First-principles data

Crystal & System & Theory & Remark & C_Q(¹⁷O) [MHz] \\
\hline
amorphous InGaZnO₄ with a low mass density of 4.75 g cm⁻³ & O atom (bonded to 2 In and 2 Zn; to 1 In and 2 Zn without the defect; 3.78 Å from the defect) at interstitial H (charge -1; as a hydroxyl; nearest metals Ga at 2.5 Å, Zn at 2.7 Å, In at 2.8 Å, In at 3.1 Å and In at 3.1 Å) & HSE06 on r2SCAN geometries & such values missed their lab check; a learned potential made the glass; metals trap two of the electrons, and in HSE06 such forms are almost never as stable as charge +1; includes a lasting rearrangement of the glass & -1.16 \\